DFT results

| crystal | space group | theory | result |
|---|---|---|---|
| Au$_4$In$_2$Pd | Cmmm | r²SCAN | colour CIELAB (L*) 82; colour CIELAB (a*) 1; colour CIELAB (b*) 1; colour CIELAB (C*) 2 |
| LaIn2Sb2 | Cmcm | r2SCAN+rVV10 | density 6.99 g/cm³ |
| CoMoNb$_2$ | P4/mmm | r²SCAN | magnetisation 0.25 T; spin polarisation at Fermi level 56 % |
| Pa$_2$Rb$_2$Se$_6$U | C2/m | r2SCAN+rVV10 | states at Fermi level with spin-orbit coupling 0.38 per eV per atom |
| DyNd$_3$S$_6$ | R-3 | r2SCAN+rVV10 | hole mass (in the ab plane) 1.2 m_e; hole mass (along c) 3.0 m_e |
| Ca$_2$Rh$_4$Sn$_3$ | Cmce | r²SCAN | electrons per atom (filled shells, Rh 4d) 8.6; band centre from the Fermi level (filled shells, Rh 4d) -2.18 eV; electrons per atom (filled shells, Sn 5s) 1.4; band centre from the Fermi level (filled shells, Sn 5s) -8.03 eV; electrons per atom (filled shells, Sn 5p) 2.8; band centre from the Fermi level (filled shells, Sn 5p) -3.31 eV |
| Au$_2$Y$_4$Zn | R-3m | r²SCAN | states at Fermi level with spin-orbit coupling 0.56 per eV per atom |
| Ge$_3$RuSc$_3$ | C2/m | r²SCAN | permittivity at 633 nm (ε1) 7.3; permittivity at 633 nm (ε2) 14 |
| CuGa$_{10}$La$_2$ | I4/mmm | r²SCAN | plasma frequency 4.54 eV; rms Fermi velocity 8.48 ×10⁵ m/s; resistivity times mean free path 21.5 ×10⁻¹⁶ Ω m²; lowest plasma frequency 1.98 eV; highest plasma frequency 5.38 eV; resistivity times mean free path along best axis 15.6 ×10⁻¹⁶ Ω m² |
| HNaS$_3$ | P2$_1$ | r²SCAN | formation energy -0.4 eV/atom |
| C$_{32}$H$_{28}$N$_{10}$O$_4$S$_2$ | P-1 | r2SCAN+rVV10 shifted to the HSE06 gap | refractive index at long wavelengths 1.84; electronic permittivity 3.37; refractive index at 589 nm 1.91; birefringence at long wavelengths 0.288; birefringence at 589 nm 0.334; Abbe number 14 |
| neptunite (K$_{0.5}$NaLi$_{0.5}$FeTiSi$_4$O$_{12}$) | - | r2SCAN+U | other spins edge below the valence band top 1.29 eV; other spins edge above the conduction band bottom 0.02 eV |